At the r2SCAN+rVV10 shifted to the HSE06 gap level, I4Rb2Te (No. 139) shows an index of refraction at 589 nm for light polarized perpendicular to the c-axis of 2.62 and a c-axis refractive index at 589 nm of 1.79.